Relaxed structures from a DFT study of B on Al's site next to Be on Al's site in AlN (P63mc)

They can include metastable forms, forms that only their symmetry keeps from distorting, and reference structures, such as a clean host or a free molecule. Many lattices were held, and may come from another functional. Learned potentials proposed many of the starting structures, and made any amorphous part.

A supercell with the defect (78 Al, 1 B, 1 Be and 80 N atoms, net moment 1 μB), relaxed in HSE06:
160
Lattice="-12.4285 0 0 6.2142 -5.3817 9.9579 -1.5536 13.4542 0" pbc="T T T"
Al -10.875 4.484 0.001
Al -12.426 7.181 0.005
Al -9.319 7.186 0.008
Al -6.211 7.173 0.001
Al -3.105 7.18 0.011
Al -7.768 9.867 0.006
Al -4.656 9.865 0.01
Al -1.547 9.863 0.01
Al -12.429 12.543 0.022
Al -9.329 12.555 0.002
N -10.855 9.869 1.845
N -10.871 -0.932 1.938
N -7.782 -0.912 1.914
N -4.662 -0.888 1.88
N -1.547 -0.906 1.9
N -9.327 1.781 1.902
N -6.217 1.788 1.888
N -3.107 1.792 1.889
N 0.001 1.78 1.897
N -10.874 4.482 1.901
N -7.771 4.486 1.902
N -4.656 4.484 1.889
N -1.551 4.489 1.898
N -9.321 7.195 1.92
N -6.211 7.175 1.903
N -3.1 7.189 1.917
N 0.013 7.192 1.918
N -1.524 9.849 1.918
N -7.774 9.863 1.915
N -4.651 9.865 1.914
Al -10.875 0.869 2.498
Al -7.772 0.885 2.487
Al -4.662 0.9 2.486
Al -1.554 0.889 2.487
Al -9.322 3.577 2.487
Al -6.213 3.587 2.48
Al -3.104 3.59 2.484
Al 0.002 3.578 2.484
Al -10.868 6.275 2.491
Al -7.769 6.285 2.49
Al -4.653 6.283 2.49
Al -1.544 6.291 2.49
Al -9.347 8.995 2.514
Al -6.214 8.97 2.491
Al -3.082 8.987 2.537
Al 0.055 8.999 2.475
Al -10.869 11.608 2.526
Al -1.562 11.627 2.538
Al -7.764 11.665 2.485
Al -4.665 11.665 2.486
N -0.042 -1.874 4.432
N -6.211 -1.789 4.385
N -3.125 -1.786 4.388
N 1.56 0.82 4.401
N -7.782 0.855 4.389
N -4.664 0.906 4.386
N -1.556 0.892 4.387
N -9.321 3.563 4.389
N -6.219 3.591 4.385
N -3.099 3.601 4.386
N 0.006 3.57 4.388
N -7.787 6.304 4.392
N -4.648 6.298 4.393
N -1.52 6.321 4.392
N 1.568 6.256 4.389
N -6.249 8.974 4.392
N -3.075 9.026 4.434
N 0.466 8.972 4.393
N -9.309 -2.019 4.461
N -9.463 9.068 4.453
Al -7.783 -0.953 4.984
Al 1.539 -1.022 4.992
Al -4.667 -0.887 4.982
Al -1.565 -0.901 4.981
Al -9.329 1.76 4.98
Al -6.228 1.785 4.975
Al -3.106 1.8 4.976
Al 0.01 1.764 4.979
Al -7.778 4.491 4.974
Al -4.659 4.495 4.975
Al -1.539 4.497 4.973
Al 1.56 4.464 4.981
Al -9.351 7.207 4.985
Al -6.218 7.18 4.979
Al -3.084 7.221 4.986
Al 0.052 7.169 5.004
Al -7.8 9.89 4.988
Al -4.68 9.873 4.98
B 1.626 9.884 5.018
Be -1.925 10.072 5.14
N 3.119 -3.583 6.663
N -0.03 -3.577 6.797
N -6.217 -3.584 6.88
N -3.122 -3.587 6.883
N -7.765 -0.9 6.878
N -4.665 -0.891 6.884
N -1.566 -0.893 6.883
N 1.551 -0.911 6.883
N -6.219 1.792 6.876
N -3.108 1.797 6.875
N 0.002 1.788 6.881
N 3.106 1.787 6.881
N -7.772 4.486 6.874
N -4.661 4.486 6.876
N -1.546 4.49 6.873
N 1.555 4.481 6.881
N -9.325 7.174 6.877
N -6.219 7.175 6.876
N -3.106 7.174 6.881
N 0.002 7.178 6.878
Al -0.008 -1.804 7.446
Al 3.109 -1.816 7.412
Al -3.106 8.972 7.448
Al -0.01 9.005 7.357
Al 3.086 8.978 7.415
Al -6.214 -1.792 7.473
Al -3.114 -1.793 7.472
Al -7.769 0.893 7.47
Al -4.661 0.903 7.471
Al -1.557 0.898 7.471
Al 1.555 0.885 7.465
Al -6.218 3.588 7.46
Al -3.102 3.592 7.458
Al 0.002 3.584 7.47
Al 3.109 3.583 7.471
Al -7.77 6.279 7.469
Al -4.663 6.284 7.461
Al -1.555 6.283 7.469
Al 1.555 6.277 7.473
Al -6.222 8.965 7.474
N 1.559 -4.466 9.296
N 4.644 -4.48 9.332
N 3.11 -1.81 9.33
N -4.667 -4.497 9.378
N -1.554 -4.487 9.36
N -6.213 -1.796 9.371
N -3.111 -1.797 9.373
N -0.005 -1.795 9.356
N -4.658 0.902 9.377
N -1.556 0.9 9.375
N 1.559 0.896 9.37
N 4.663 0.898 9.376
N -6.213 3.587 9.36
N -3.098 3.589 9.355
N 0.003 3.589 9.375
N 3.112 3.59 9.374
N -7.768 6.275 9.373
N -4.664 6.284 9.359
N -1.555 6.281 9.371
N 1.554 6.277 9.369
Al -6.223 -3.595 9.948
Al 0.002 -3.589 9.935
Al 3.1 -3.59 9.944
Al 1.556 -0.905 9.937
Al 4.657 -0.902 9.947
Al -4.653 4.488 9.925
Al 0.001 7.193 9.928
Al -3.11 -3.595 9.956
Al -1.555 -0.899 9.955
Al 3.108 7.177 9.952
